* tetragonal CoNiCu [P4mm, No. 99]: EAM (force field) GH 70.48 GPa, isotropic Young's modulus in the Voigt–Reuss–Hill (VRH) scheme 184.0 GPa, second-order elastic constant C11 281.6 GPa, second-order elastic constant C12 66.02 GPa, second-order elastic constant C13 130.3 GPa, second-order elastic constant C33 203.8 GPa